DFT results

## hexagonal BN, pair made of oxygen incorporated on the nitrogen sublattice and a missing boron atom (O_N–v_B), at the measured lattice, charge -2, atom: B with 1 O at 1.37 Å and 2 N at 1.45 Å, 1.4 Å from the defect
r2SCAN results
QTAIM atomic charge of B in the ground state: 2.27 e
defect-induced change in the Bader charge on boron: 0.05 e

## wurtzite AlN, pair made of boron incorporated on the aluminum sublattice and a nitrogen self-interstitial (B_Al–N_i), charge +3, atom: B with 3 N at 1.45 to 1.48 Å, part of the defect
r2SCAN results
QTAIM atomic charge of B in the ground state: 2.19 e